Simulation summary

GAM predicts that the (110) surface of Pt5Pd (P4/mmm) (3.9 Å film) has a work function of 5.40 eV.
DFT-r2SCAN predicts that neutral interstitial H in tetragonal SrYGa (P4/nmm) (supercell size: 24 atoms, reference: pure elements) (remark: doubtful: the cells may differ in a second way, such as a distortion that only some of them made, so their differences needn't come from the stated change) has a defect formation enthalpy ΔH_f of -0.39 eV.
PET-MAD-S 1.6 (machine-learned potential) predicts that Ta substituting for Ti in TiMo2Al8 (Cm) (1 in 5) has a ΔE_sub of 0.26 eV.
vdW-DF2 predicts that a neutral Te vacancy (site 3 of 3) in Mg2Cd2SeTe3 (R3m) (32-atom cell) has a calculated largest energy gap near the Fermi level of 0.680 eV and a calculated E_LUMO − E_HOMO of 0.680 eV.
DFT-HSE06 predicts that monoclinic LaPd (P21/m) has a calculated band-gap energy of 0.00 eV.
SevenNet-l3i5 (machine-learned potential) gives a neutral native Sr interstitial in tetragonal SrScSb (P4/nmm) (supercell size: 24 atoms, reference: pure elements) a defect formation enthalpy ΔH_f of 3.00 eV.
DFT-HSE06 gives orthorhombic InGa3As4 (Amm2) an atomic volume of 25.6 Å³ per atom.
DFT-PBEsol gives tetragonal SnGeSi5C (I-4) an electron effective mass m* of 0.24 m0.
r²SCAN+rVV10 gives hexagonal CaCo6Sb4 (P-6m2) a DOS within ~0.4 eV of E_F of 0.542 states/eV per atom, a spin polarisation of the electronic states near the Fermi level of -26.81 % and a maximum spin magnetic moment on a single atom of 1.353 μ_B.
PBEsol+DMFT predicts that monoclinic niobium tetratelluride (NbTe4) (C2/c) has a maximum dynamically screened moment of a d shell in the paramagnetic state of 0.062 μ_B and a max. instantaneous d moment of 1.734 μ_B.
DFT-HSE06 gives the (100) facet of tetragonal Cd2ZnSeTe2 (I-4m2) (t_film = 6.6 Å) an EA of 3.55 eV.
r²SCAN+rVV10 gives a neutral Ru-on-Al antisite (11-fold site) in TiRuAl5 (P4/mmm) (28-atom cell, from the pure elements) a defect formation enthalpy ΔH_f of 0.77 eV.